We ran HSE06 on potassium hydride (KH) (No. 221) (lattice parameters set to RbH values) and found that its mean distance to the nearest neighbour is 3.113 Å and its mean distance from the K site to its 8 nearest neighbours is 3.113 Å.

When ordered Mg$_{0.5}$Zn$_{0.5}$Se (No. 115) (+1.5% [100]/[001] shear strain) is calculated with r2SCAN, the mean distance to the nearest neighbour is 2.489 Å, the shortest distance from Se to its first shell of neighbours is 2.467 Å and the longest distance from Se to its first shell of neighbours is 2.559 Å.

We ran r2SCAN on C54-TiSi$_2$ (uniaxially strained by +2.4% along [100], zero transverse strain) and found that its mean distance to the nearest neighbour is 2.543 Å, its shortest distance from Si to its first shell of neighbours is 2.535 Å and its longest distance from Si to its first shell of neighbours is 2.835 Å.

When copper chromium oxide (CuCrO$_2$) (No. 63) (uniaxially strained by +3% along [100], zero transverse strain) is calculated with PBEsol, the mean distance to the nearest neighbour is 1.877 Å, the shortest distance from Cu to its first shell of neighbours is 1.844 Å and the longest distance from Cu to its first shell of neighbours is 1.844 Å.

We ran r2SCAN on intermetallic Ni$_3$AgAu$_2$In$_6$ (No. 148) (under biaxial strain of +4.5% in the (0001) plane, other dimensions fixed) and found that its mean distance to the nearest neighbour is 2.662 Å, its shortest distance from In to its first shell of neighbours is 2.716 Å and its longest distance from In to its first shell of neighbours is 2.975 Å.

We ran HSE06 on Cd2HgZnSe4 (Cm) (+1.6% biaxial strain in the (001) plane, other dimensions held) and found that its mean distance to the nearest neighbour is 2.595 Å, its shortest distance from Hg to its first shell of neighbours is 2.672 Å and its longest distance from Hg to its first shell of neighbours is 2.702 Å.

When intermetallic Mg$_3$Cu$_2$ (No. 164) (lattice parameters set to Mg$_3$Zn$_2$ values) is calculated with r2SCAN, the mean distance to the nearest neighbour is 2.650 Å and the mean distance from the Cu site to its 11 nearest neighbours is 2.846 Å.

We ran r2SCAN on intermetallic CuAg (No. 187) (lattice parameters set to PdAg values) and found that its mean distance to the nearest neighbour is 2.817 Å and its mean distance from the Cu site to its 12 nearest neighbours is 2.828 Å.

When Ca$_3$S$_2$Te (No. 164) (under biaxial strain of -2.25% in the (0001) plane, other dimensions fixed) is calculated with r2SCAN, the mean distance to the nearest neighbour is 2.888 Å, the shortest distance from Te to its first shell of neighbours is 3.069 Å and the longest distance from Te to its first shell of neighbours is 3.069 Å.

When CsScSe2 (R-3m) (on the lattice of CsScS2) is calculated with r2SCAN, the mean distance to the nearest neighbour is 2.852 Å and the mean distance from the Se site to its 3 nearest neighbours is 2.678 Å.

When 3R-NbS$_2$ (+4.5% [11-20]/[0001] shear strain) is calculated with r2SCAN+D3(BJ), the mean distance to the nearest neighbour is 2.468 Å, the shortest distance from Nb to its first shell of neighbours is 2.466 Å and the longest distance from Nb to its first shell of neighbours is 2.478 Å.

When InS (Pnnm) (-4.5% biaxial strain in the (010) plane, other dimensions held) is calculated with r2SCAN, the mean distance to the nearest neighbour is 2.516 Å, the shortest distance from S to its first shell of neighbours is 2.516 Å and the longest distance from S to its first shell of neighbours is 2.544 Å.

We ran HSE06 on Ca2Nb2O7 (Cmc21) (on the lattice of Sr2Nb2O7) and found that its mean distance to the nearest neighbour is 1.992 Å and its mean distance from the Ca site to its first shell of neighbours is 2.716 Å.

When SeTe2 (P1) (+1% biaxial strain in the (001) plane, other dimensions held) is calculated with HSE06+D3, the mean distance to the nearest neighbour is 2.616 Å, the shortest distance from Se to its first shell of neighbours is 2.580 Å and the longest distance from Se to its first shell of neighbours is 2.598 Å.

We ran r2SCAN on zirconium hafnium nitride (Zr$_2$HfN$_3$) (No. 71) (lattice parameters set to Zr$_2$NbN$_3$ values) and found that its mean distance to the nearest neighbour is 2.244 Å and its mean distance from the Hf site to its 6 nearest neighbours is 2.239 Å.

We ran PBEsol on Ag4CuAu3Bi4 (I-42m) (on the lattice of Ag4CuAu3Sb4) and found that its mean distance to the nearest neighbour is 2.744 Å and its mean distance from the Bi site to its 9 nearest neighbours is 2.976 Å.

When RhB (P-6m2) is calculated with r2SCAN, the mean distance to the nearest neighbour is 2.188 Å, the lattice constant a is 2.969 Å, the lattice constant c is 2.718 Å and the mean distance from the Rh site to its 6 nearest neighbours is 2.188 Å.

When RbK4AuAs2 (R-3m) (on the lattice of RbK4AuSb2) is calculated with r2SCAN, the mean distance to the nearest neighbour is 3.201 Å and the mean distance from the As site to its first shell of neighbours is 2.526 Å.

We ran r2SCAN on NbRu3 (I4/mmm) (on the lattice of NbAl3) and found that its mean distance to the nearest neighbour is 2.711 Å and its mean distance from the Ru site to its 12 nearest neighbours is 2.821 Å.

When SeO$_2$ (No. 26) (uniaxially strained by +3% along [010], zero transverse strain) is calculated with HSE06+D3, the mean distance to the nearest neighbour is 1.675 Å, the shortest distance from O to its first shell of neighbours is 1.615 Å and the longest distance from O to its first shell of neighbours is 1.794 Å.

When GeAs$_2$ (No. 205) (lattice parameters set to SiAs$_2$ values) is calculated with r2SCAN, the mean distance to the nearest neighbour is 2.415 Å and the mean distance from the Ge site to its 6 nearest neighbours is 2.538 Å.

We ran PBEsol on intermetallic HfCo$_3$Zn$_2$ (No. 123) (lattice parameters set to VCo$_3$Zn$_2$ values) and found that its mean distance to the nearest neighbour is 2.430 Å and its mean distance from the Hf site to its 8 nearest neighbours is 2.530 Å.

We ran r2SCAN on Cu3Sn4 (C2/m) (+3.38% shear strain between [100] and [010]) and found that its mean distance to the nearest neighbour is 2.659 Å, its shortest distance from Cu to its first shell of neighbours is 2.648 Å and its longest distance from Cu to its first shell of neighbours is 2.857 Å.

We ran r2SCAN on CsRbSn2O3 (C2) (on the lattice of CsKSn2O3) and found that its mean distance to the nearest neighbour is 2.345 Å and its mean distance from the Rb site to its 6 nearest neighbours is 3.069 Å.